DFT results

At the DFT-r2SCAN level, Si at the Σ5 (001) twist grain boundary in fcc Al (1 solute atom per 0.80 nm²) (remark: not checked against measurements) shows a solute energy at the most stable free-surface site on either side of the fracture, relative to substitutional solution in bulk Al (negative = segregates) of -0.37 eV.